According to PBEsol, FeCo5B2 (P21) has a volume of 9.1 Å³/atom.
According to HSE06, iridium diphosphide (P2_1/c, no. 14) has a volume of 15.0 Å³/atom.
At the PBEsol level, LaLuO3 (R-3) shows a volume of 15.2 Å³/atom.
According to HSE06, rubidium silver bismuth chloride (I4/m, no. 87) has a volume of 30.9 Å³/atom.